Task: estimate the DFT-r2SCAN result for an O atom (bonded to 3 In and 1 Zn; 3.74 Å from the defect) at an O vacancy holding one H (charge -1; as H on metal; the missing O was bonded to 4 In; nearest metals In at 1.9 Å, In at 2.0 Å, In at 2.3 Å, In at 2.3 Å and Ga at 3.5 Å) in In-Ga-Zn oxide (amorphous, 3:1:2 metal atomic ratio) (remark: such values missed their lab check; a learned potential made the glass; metals trap two of the electrons, and in HSE06 such forms are almost never as stable as charge +1).
Answer: C_Q (e²qQ/h) of ¹⁷O -1.51 MHz and η (EFG) 0.36

Q: What does ωB97M-V/SMD//B3LYP-D4 with 12 explicit outer waters plus a DLPNO-CCSD(T) correction found without them give for the aqueous equilibrium [Zn(H2O)6]²⁺ + NH3 ⇌ [Zn(NH3)(H2O)5]²⁺ + H2O (remark: the same calculation in ωB97M-V/SMD missed its lab check; the method's mean absolute error on like measurements is 2.3 log units)?
A: The log10 K_assoc at T = 25 °C is 5.3.

Task: estimate the DFT-r2SCAN result for Y on Al's site in wurtzite AlN (P63mc) (charge 0, atom: Al with 4 N at 1.89 to 1.95 Å, 4.9 Å from the defect).
Answer: ground-state Bader charge of Al 2.40 e and Bader charge difference Δq of Al (defective minus pristine crystal) 0.00 e

Task: estimate the rev-vdW-DF2 result for the elementary step CHOH* + * → CH* + OH* on Al-terminated Al₃Ta(110) (remark: this method missed its lab check).
Answer: activation energy (Ea) relative to the adsorbed reactant state 0.05 eV

Task: estimate the DFT-r2SCAN result for the O–P complex (O_C–P_C) in 4H-SiC (P6₃mc) (4H polytype, charge +1, on the C site with 4 Si at 1.89 Å) (remark: such values missed their lab check).
Answer: initial-state C 1s core-level binding energy shift relative to the pristine crystal for an atom 4.4 Å from the defect center 0.59 eV and initial-state C 1s core-level binding energy shift relative to the pristine crystal for an atom 4.7 Å from the defect center 0.47 eV

Task: estimate the rev-vdW-DF2 result for NbF₅ (C2/m) (remark: has imaginary modes).
Answer: nearest-neighbor F-F distance 2.634 Å and closest F-Nb contact 1.842 Å

Task: estimate the ωB97M-V//ωB97X-D3(BJ) result for the reaction GeO(OH)₂⁺(g) → Ge(OH)₂(g) + O⁺(g) (remark: not checked against measurements).
Answer: dissociation energy at 0 K 6.96 eV

Q: What does DFT-r2SCAN give for an O atom (bonded to 2 In and 1 Ga; 3.93 Å from the defect) at an O vacancy (charge +2; the missing O was bonded to 1 Ga and 2 Zn; nearest metals Zn at 1.9 Å, Ga at 2.1 Å, Zn at 2.6 Å, Zn at 2.8 Å and Zn at 3.3 Å) in amorphous InGaZnO₄ (remark: not checked against measurements; a learned potential made the glass; without the cell's charged background, about 0.2 eV higher per unit of positive charge; with the core hole its sign may differ)?
A: The initial-state chemical shift of the O 1s binding energy from its mean in the defect-free film is -0.26 eV and the defect-induced initial-state shift in the O 1s binding energy of the same atom is 0.13 eV.

Task: estimate the DFT-PBEsol result for LuNiGe₃ (Cmmm) (r2SCAN structure, axes c < a < b).
Answer: ballistic conductance per unit area across the (111) plane 0.430 ×10¹⁵ S/m²

Q: What does r2SCAN-D4//ωB97X-D3(BJ) give for the gas-phase dissociative electron attachment e⁻ + RuEt → Ru + C2H5⁻ (remark: not checked against measurements; a species has a lower, rearranged form; an atom's spin-orbit lowering may be too small)?
A: The minimum energy thermochemically required for the reaction at 0 K is 2.53 eV.

Q: What does r2SCAN-D4//ωB97X-D3(BJ) give for the gas-phase dissociation HfO(OH) → HfO + OH (remark: not checked against measurements)?
A: The D_0 is 5.15 eV.

Q: What does DFT-HSE06 give for an intralayer S interstitial in free-standing monolayer TiS₃ (remark: the same atoms are lower as another defect; such sites, shapes and spins missed their lab check)?
A: The total spin magnetisation (q = +2) is 0.0 μ_B, the total spin magnetisation (q = +1) is 1 μ_B and the total spin magnetisation (q = 0) is 0.0 μ_B.

Q: What does r2SCAN-D4//PBE0-D3(BJ) give for the gas-phase reaction Si(NHMe)(NMe2)3 → SiH(NMe2)3 + HN=CH2 (remark: not checked against measurements)?
A: The single-step barrier height in enthalpy at 298 K is 311.9 kJ mol⁻¹.

Q: What does DFT-r2SCAN give for an extra Cu atom in amorphous SiO2 of low density (charge 0, mean over cells' lowest sites) (remark: this method missed its lab check; the glass is a bond-switching model)?
A: The nearest-neighbor distance of Cu is 1.93 Å.

Q: What does rev-vdW-DF2 give for a single Mo-for-Cu substitution 3.5 Å under the terminating Al plane of θ-CuAl₂(001)?
A: The Δz of Mo from the topmost clean-surface atoms (positive outward) is -3.17 Å, the Mo off-centering distance is 0.30 Å, the Mo–Al NN distance is 2.53 Å, the Mo–Cu NN distance is 2.70 Å, the q_Bader(Mo) is -2.27 e and the maximal displacement magnitude among host atoms is 1.05 Å.

Task: estimate the optB88-vdW//rev-vdW-DF2 result for the surface reaction W(CH₃)₅_ads → W(CH₃)₄_ads + CH₃_ads over W(110) (remark: the same calculation in rev-vdW-DF2 missed its lab check; no saddle, as the path falls straight to the products).
Answer: peak energy of the proposed reaction pathway with respect to the adsorbed reactant 0.04 eV